Computed values

With HSE06 ΔSCF on r2SCAN+rVV10 geometries, we obtain for a surface Zn atom (bonded to 4 O; 2.6 Å below the adsorbate-free surface's top heavy atom) beside intact adsorbed ZrCl4 on amorphous InGaZnO4 surface with OH at an areal density of 6.9 nm⁻² (coverage 0.86 per nm²) (remark: its lab check passed, but had no case like this; one small patch, and a learned potential made the glass; the surface is metastable, as it has a lower form; its calibration, in a metal, may not carry over; a bond of the surface opens) a Zn 2p3/2 binding energy (referenced to the vacuum level of the adsorbate-free surface, calibrated to one measured line) of 1025.82 eV.

Calculations on the L12 Al3Sc Σ5 (210)[001] symmetric tilt boundary with P replacing Sc (0.89 solute atoms per nm²) with PBEsol (remark: not checked against measurements) yield an E_seg (best site, relative to the matching site in bulk Al3Sc, negative if bound) of -1.34 eV.

Calculations on an ordered alloy formed by replacing 1 out of every 4 Al atoms with Ga in AlN [P63mc] (wurtzite structure, neutral Al3GaN4 cell of symmetry P3m1, Ga fills whole (0001) planes) with PBEsol yield a lattice constant a_avg expressed for the parent unit cell of 3.131 Å and a mean cell parameter c, normalised to the host cell of 5.043 Å.

With ωB97M-V//r2SCAN+rVV10, we obtain for the reaction Ru(dmbd)(CO)3 → Ru(dmbd)(CO)2* + CO (Ru(dmbd)(CO)3 = tricarbonyl(2,3-dimethylbutadiene)ruthenium) at a full inhibitor layer of bis(dimethylamino)dimethylsilane (bound by SiMe2(NMe2)2 + H* → SiC4H12N* + C2H7N; 0.7 per nm²) on methylated amorphous SiO2 (a model of SiOCH), with 2.8 Si-CH3 and 1.4 OH per nm² (1.45 nm² cell) (remark: not checked against measurements; from a constrained structure, not a true saddle; one patch of a glass that a learned potential made; the constraint may raise the top; the slab may have a lower form; the true top may be higher) an apparent barrier (transition state vs. separated reactants) of 2.04 eV, an activation energy from the adsorbed state of 2.72 eV and a ΔE‡ shift of the TS level by the inhibitor (inhibited − uninhibited, best site on each) of 1.11 eV.